DFT results

Formula & Case & Functional & Remark & lg of the substrate-to-substrate uptake rate ratio, Mo(110) divided by SiOCH, T = 250 °C & lg of the substrate-to-substrate uptake rate ratio, Mo(110) divided by SiOCH, T = 400 °C & lg of the substrate-to-substrate uptake rate ratio, Mo(110) divided by SiOCH, T = 550 °C \\
\hline
bare Mo(110) versus methylated amorphous SiO2 (a model of SiOCH), with 2.8 Si-CH3 and 1.4 OH per nm² & initial uptake of MoCl5 after the inhibitor bis(dimethylamino)dimethylsilane (100 Pa; a layer with a one-molecule gap in each cell wherever it stays, which leaves SiOCH with none), precursor at 10 Pa & transition-state theory on optB88-vdW//r²SCAN+rVV10 (no better than guessing on published processes) & r2SCAN+rVV10 missed its lab check on sticking probabilities; first steps on ideal surfaces, not a film's selectivity; one patch of a glass that a learned potential made; the slab may have a lower form; this approach missed its lab check on selectivity; uptake on Mo(110) is rough & 2.3 & 2.9 & 3.2 \\